hexagonal Ag1 Au1 I2 (P6₃/mmc, #194); PET-OMAD-S (machine-learned potential); ΔEf -0.09 eV atom⁻¹
trigonal Cd1 F6 K1 Sc1 (P312, #149); r2SCAN meta-GGA (remark: doubtful); hole effective mass (harmonic mean over directions) 7.250 m_0
tetragonal Al1 As3 Ga2 (I4̄m2, #119), (001) in-plane biaxial strain of -1%; r2SCAN meta-GGA; total energy per atom referenced to zero strain 1.867 meV/atom; average of the two in-plane principal stresses (tension taken as positive) -1.278 GPa
tetragonal indium oxide (P4̄2₁c, #114); r2SCAN meta-GGA; density 6.015 g/cm3; mean nearest-neighbour distance 2.073 Å; lattice parameter a 7.328 Å; c 5.708 Å; mean bond length between the In site and its 5 nearest neighbours 2.131 Å [experiment: In2O3 (cubic, Ia-3): density 7.18 g/cm³ (298 K)]
Li4MgZn3As4 (P-43m); GGA-PBEsol; longitudinal wave velocity of the polycrystalline aggregate 5.108 km/s; transverse acoustic velocity vT in polycrystalline form 3.105 km/s; elastic Debye temperature θD 392.8 K
trigonal Mg2 Pd3 Sb1 (P3̄m1, #164), (0001) in-plane biaxial strain of +2.4%; GGA-PBEsol; electronic density of states near the Fermi level (within about 0.2 eV) 0.345 states/eV per atom; average of the two in-plane principal stresses (tension taken as positive) 4.864 GPa
tetragonal C2 Si1 Ti1 (P4̄m2, #115); r2SCAN meta-GGA; hole effective mass (harmonic mean over directions) 1.233 m_0
hexagonal As1 N2 Ti3 (P6₃/mmc, #194); MACE-MPA-0 (machine-learned potential); elastic tensor component C44 149.5 GPa; Poisson's ratio from the Hill-averaged bulk and shear moduli 0.264; longitudinal wave velocity of the polycrystalline aggregate 7.773 km/s; transverse acoustic velocity vT in polycrystalline form 4.403 km/s; elastic Debye temperature θD 641.2 K